Simulation summary

formula  space group  case  method  remark  result
h-BN-like bulk AlN (layers kept flat) with 2.08% cation-site Zn and 2.08% anion-site O substitution  -  fully relaxed, single Al₄₇ZnN₄₇O SQS  r²SCAN+rVV10  not checked against measurements  energy above the wurtzite phase 219.5 meV per formula unit
gas-phase dissociative electron attachment e⁻ + EtSH → CH2CH2SH⁻ (as loosely held pieces) + H  -  parent molecule: ethanethiol  CCSD(T)//ωB97X-D3(BJ)  not checked against measurements  thermodynamic threshold energy at 0 K 2.16 eV
Al(CH3CH(CH2)CH3)3I adsorbed on Al-terminated θ-CuAl2(001)  -  -  rev-vdW-DF2  -  Bader net charge Q_ads -0.88 e; ΔWF on adsorption, 1.83 nm² per adsorbate 0.25 eV; largest harmonic frequency of the adsorbed species 3000 cm^-1
amorphous gallium zinc oxide with an atomic Ga:Zn ratio of 1:1  -  O atom (bonded to 3 Ga; 2.38 Å from the defect) (the lower in coupling of 2 such) at interstitial H (charge -1; as a hydroxyl; nearest metals Ga at 2.4 Å, Zn at 2.4 Å, Ga at 2.7 Å, Ga at 2.8 Å and Ga at 2.8 Å)  HSE06 on r²SCAN geometries  such values missed their lab check; a learned potential made the glass; metals trap two of the electrons, and in HSE06 such forms are almost never as stable as charge +1; includes a lasting rearrangement of the glass  ¹⁷O QCC (C_Q) 4.84 MHz
Si₂₈B₆P₄O₇₅ model of BPSG with three B and two P for every 14 Si  -  reaction Si-O + NH3 → Si-NH2 + H-O of one molecule with one Si-O bond, at one 1.63 Å bond picked for a low transition state, with the attacked Si bonded to 4 O, and the leaving O to 1 P and 1 Si at an angle of 151° to the bond, in the product  r²SCAN+rVV10  the glass is a bond-switching model  attacked-Si Bader charge 3.23 e; Bader charge of the leaving oxygen -1.47 e; Bader charge of the molecule-derived N -1.59 e; net Bader charge on the transferring H 0.65 e
polar Pca2₁ HfO₂ containing Ca on 3.12% of cation sites together with compensating O-site vacancies on 1.56% of O sites  -  (111) thin film under +1% epitaxial strain, equal biaxial, one Hf₃₁CaO₆₃ SQS supercell, single-domain, Cartesian 1 along the longest lattice vector of the polar cell, 3 along +P with fluorite as the zero of polarization  GGA-PBEsol  not checked against measurements  elastic tensor component C11 344 GPa; elastic tensor component C22 375 GPa; elastic tensor component C33 375 GPa; elastic tensor component C23 122 GPa; elastic tensor component C13 104 GPa; elastic tensor component C12 132 GPa
SiMe2(NMe2)2 adsorbed on amorphous Al2O3 with 7.2 OH per nm²  -  molecular adsorption, coverage 0.90 nm⁻²  ωB97M-V//r²SCAN+rVV10  not checked against measurements; one small patch, and a learned potential made the glass; the surface is metastable, as it has a lower form  energy of adsorption, negative when adsorption is favorable -1.53 eV
the gas-phase dissociative ionization e⁻ + B(CH2Ph)Cl2 → BCl2⁺ + CH2Ph + 2 e⁻  -  -  r²SCAN-D4//ωB97X-D3(BJ)  not checked against measurements  thermodynamic threshold energy at 0 K 11.03 eV
orthorhombic Pca2₁ HfO₂  -  (001)-oriented film, ε = 0% (biaxial), monodomain, x1 along the long cell axis, x3 along P referenced to fluorite  r²SCAN+rVV10  not checked against measurements  effective piezoelectric coefficient d33,f of a clamped film along the film normal -3.42 pm/V
SiCl adsorbed on Mo/Si-terminated tetragonal MoSi2(110)  -  -  rev-vdW-DF2  -  Bader net charge Q_ads -0.37 e; ΔWF on adsorption, 1.25 nm² per adsorbate 0.31 eV; largest harmonic frequency of the adsorbed species 573 cm^-1
scission of surface-bound Mo(C₂H₄)I₃ into surface-bound MoI₃ and C₂H₄ on Mo(110)  -  -  optB88-vdW//rev-vdW-DF2  the same calculation in rev-vdW-DF2 missed its lab check; the barrier may be far too high, as the path may not begin at the reactant's lowest pose; only an estimate, as no saddle converged  activation barrier relative to the adsorbed reactant 0.60 eV
a-TiO₂ (4.1 OH/nm²)  -  reaction [C2H5O]* + Ru(EtCp)2 → EtCp* + [C2H5O]Ru(EtCp) (Ru(EtCp)2 = bis(ethylcyclopentadienyl)ruthenium) at a full inhibitor layer of ethanol (bound by EtOH + OH* → C2H5O* + H2O; 4.1 per nm²), 1.46 nm² supercell  HSE06-D3(BJ)//r²SCAN+rVV10  not checked against measurements; one patch of a glass that a learned potential made  ΔE_rxn (separated reactants → separated products) 2.63 eV
Si-doped t-HfO₂ (P42/nmc, 6.25% Si on cation sites)  -  fully relaxed, single Hf₃₀Si₂O₆₄ SQS  r²SCAN+rVV10  not checked against measurements; the tetragonal cell is distorted, and is tetragonal only on average  calculated bandgap energy (counting any defect levels) 5.04 eV
Cu  Fm-3m  solute Sn on the (100) surface, unreconstructed, with the step along [011], on the vicinal (9 -1 1) surface with terraces 11.4 Å wide, one Sn per 7.6 Å of step, relative to Sn in place of a top-layer Cu atom in the terrace's middle  RPBE on rescaled PBEsol geometries  not checked against measurements  substitutional site energy at a step-edge Cu position -0.10 eV; substitutional site energy at a surface-layer Cu position at the step bottom 0.31 eV; relative energy of the step-bound adatom configuration (additional Cu atom taken at the bulk energy per atom) 0.08 eV; site energy as a terrace adatom (extra Cu atom referenced to the bulk) 0.38 eV
cubic SrTiO3  Pm-3m  Ru on Ti's site  DD-RSH-CAM  less sure for a partly filled d or f shell; a charge may not be stable  (3+/2+) CTL above the VBM 0.51 eV; (3+/2+) CTL below the CBM 3.76 eV; (2+/1+) CTL above the VBM 0.64 eV; (2+/1+) CTL below the CBM 3.63 eV
e + VO₂(OH) → OH + VO₂+ + 2e (dissociative ionization, gas phase)  -  -  r²SCAN-D4//ωB97X-D3(BJ)  not checked against measurements  thermodynamic threshold energy at 0 K 13.28 eV
a-InGaZnO (In:Ga:Zn = 2:1:1)  -  O atom (bonded to 3 In and 1 Zn; 3.84 Å from the defect) at interstitial H (charge -1; as a hydroxyl; nearest metals Zn at 2.5 Å, Zn at 2.6 Å, In at 2.6 Å, In at 2.8 Å and Ga at 2.8 Å)  HSE06 on r²SCAN geometries  such values missed their lab check; a learned potential made the glass; metals trap two of the electrons, and in HSE06 such forms are almost never as stable as charge +1; includes a lasting rearrangement of the glass  ¹⁷O QCC (C_Q) -1.42 MHz
NiSi  Pnma  Ag on Si's site  RPBE + defect scattering theory  not checked against measurements  average residual resistivity per at.% over crystal directions, dilute limit 8.40 μΩ cm per at.%
polar Pca2₁ Hf₀.₂₅Zr₀.₇₅O₂ containing Ca on 3.12% of cation sites together with compensating O-site vacancies on 1.56% of O sites  -  fully relaxed, single Zr₂₄Hf₇CaO₆₃ SQS  GGA-PBEsol  not checked against measurements  lattice constant a 5.253 angstrom; b lattice parameter 5.047 angstrom; c-axis lattice parameter 5.084 angstrom
isolated neutral Li–Ba diatomic system  -  lowest-energy state found, with respect to the isolated atoms  scalar-relativistic MP2  not checked against measurements  interatomic potential at 0.35 Å 971.0 eV; interatomic potential at 0.4 Å 707.3 eV; interatomic potential at 0.45 Å 531.1 eV; interatomic potential at 0.6 Å 246.1 eV; interatomic potential at 0.7 Å 153.7 eV; interatomic potential at 0.8 Å 100.4 eV
lone Cs atom on a substrate-free pristine 1T-PtSe₂ single layer  -  -  RPBE on r²SCAN+rVV10 geometries  not checked against measurements; may not be converged  penetration barrier through the sheet from the landing site 5.64 eV
NH₂NH_ad on the ruthenium (0001) facet already bearing Cp ligands at a surface density of 1.3 nm⁻²  -  surface cell area 1.59 nm²  rev-vdW-DF2  this method missed its lab check on clean surfaces  formation energy referenced to gas-phase NH₃ and H₂ 0.28 eV
H-terminated Si₀.₅Ge₀.₅(100)-(2×1) with one H per dimer atom  -  etch step (*Ge)SiH3 → *GeH + SiH2(g) (SiH2 leaving; once the site has reacted with 2 H2), cleaving the 1.48 and 2.39 Å bonds of the Si initially bound to H (1.48, 1.48, 1.49 Å) and Ge (2.39 Å), 1.22 nm² slab cell  r²SCAN+rVV10  may include the relief of strain in an etched pit; one random arrangement of the alloy  bond length d_Ge–H in the product for the bond formed in the reaction 1.53 angstrom
Si(110):H (1 H per top Si)  -  etch step (*Si)(*SiH)2Si(OH) + H2O(g) + NH3(g) → (*Si)(*SiH)Si(OH)2 + *SiH2 + NH3(g) (H2O breaking the Si-Si chain bond, with NH3 as the proton's relay), 1.25 nm² surface cell  RPBE//r²SCAN+rVV10  r2SCAN+rVV10 missed its lab check on barriers  activation energy Ea with respect to the adsorbed reactant state 2.61 eV; barrier height relative to the separated reactants 2.18 eV; activation energy of the reverse reaction starting from the adsorbed products 1.48 eV
the gas-phase ion-pair formation e⁻ + CHBrI2 → CBrI2⁺ + H⁻ + e⁻  -  -  CCSD(T)//ωB97X-D3(BJ)  not checked against measurements  thermodynamic threshold energy at 0 K 10.74 eV
N vacancy close to the Si₃N₄/GaN interface for the two polar orientations of GaN  -  1.2 Å deep in a-Si₃N₄ on Ga-face GaN (0001), interface 1, 1 Ga + 2 Si neighbours  HSE06  one site in one model; shallow levels aren't counted  equilibrium charge state with EF = E_VBM of GaN 3 e; lowest-energy charge state with the Fermi level at the GaN CBM -1 e
Ge dangling bond with two Ge and one O back bonds near the Ge(001)/Al₂O₃ interface  -  0.9 Å into the Ge from interface 1, the upper (001) face of Ge against Al2O3, total charge 0, reaction: Ge• + H2 → Ge-H + H  HISS + transition-state theory with a kT/h prefactor  one path at one site in one model; the released atom ends up bonded, not free; not checked against measurements  log10 of the ZPE-corrected forward rate constant in s⁻¹ at 125 °C 3.4; log10 of the ZPE-corrected forward rate constant in s⁻¹ at 400 °C 7.5
perovskite SrHfO₃:Al,Ta (1 Al_Hf + 1 Ta_Hf per 8 f.u.)  -  lowest arrangement found, stress-free, space group P-1, pseudocubic axes a ≤ b ≤ c, single domain at 0 K and fixed strain  r²SCAN+rVV10 with PBEsol's Born charges and ε∞  not checked against measurements  εr along c between E = −1 and +1 MV/cm 35.7; Pc(Ec = 1 MV/cm) − Pc(0) for a field along c 3.07 μC cm⁻²; energy storage density at 1 MV/cm along c 1.53 J/cm³
L12 NbRu3  Pm-3m  averaged over orientations, single crystal with fully diffuse surfaces  PBEsol + a Boltzmann size-effect model  not checked against measurements; its bulk resistivity comes from a calculation that missed its lab check  thin-film resistivity at 295 K and 5 nm thickness 17.2 μΩ cm; thin-film resistivity at 295 K and 10 nm thickness 14.5 μΩ cm; thin-film resistivity at 295 K and 20 nm thickness 13.2 μΩ cm; thin-film resistivity at 295 K and 50 nm thickness 12.4 μΩ cm
Rh(111) with adsorbed CO₂ and no other surface species or termination layer  -  molecular adsorption, coverage 1.01 nm⁻²  r²SCAN+rVV10  -  shortest bond length between an O atom of the adsorbate and an Rh atom of the surface 2.08 angstrom; shortest bond length between an C atom of the adsorbate and an Rh atom of the surface 2.04 angstrom; largest change in C–O bond distance upon adsorption 0.106 angstrom
the aqueous cleavage of the Si-Si bond of SiH(SiH3)2-SiH3 (a cluster model of silicon) by HF  -  3 further explicit waters, etchant at 1 mol/L, an alternative to the lowest path found, associative path  r²SCAN-D4/SMD//B3LYP-D4  this method missed its lab check  activation free energy at 25 °C (largest rise from the reactants or any earlier minimum) 120.7 kJ/mol
isolated neutral Nb–Tl diatomic system  -  lowest-energy state found, with respect to the isolated atoms  scalar-relativistic Hartree-Fock  not checked against measurements  interatomic potential at 0.8 Å 740.0 eV; interatomic potential at 0.9 Å 452.7 eV; interatomic potential at 1 Å 285.7 eV